At the LAK on r²SCAN geometries level, an O atom (bonded to 1 In, 1 Ga and 2 Zn; to 1 Ga and 2 Zn without the defect; 3.91 Å from the defect) at interstitial H (charge -1; as H on metal; nearest metals Zn at 1.7 Å, Ga at 1.8 Å, Ga at 3.0 Å, Zn at 3.3 Å and Ga at 3.3 Å) in a-InGaZnO$_{4}$ (cooling rate 3 K/ps) (remark: such values missed their lab check; a learned potential made the glass; usually not the lowest form at this charge; includes a lasting rearrangement of the glass) shows a ¹⁷O C_Q of 2.74 MHz.